{"compound": "AuPd₅Sc₆", "space_group": "Cmmm", "method": "r²SCAN", "unscreened Drude plasma frequency ħω_p [eV]": 6.20, "unscreened plasma energy (minimum over polarisation directions) [eV]": 6.12, "lowest plasmon energy [eV]": 11.06, "plasmonic FOM (−Re ε/Im ε) at 633 nm": 0.94, "solar-weighted absorptance of an optically thick sample [%]": 37, "T_lum (film thickness 10 nm) [%]": 61}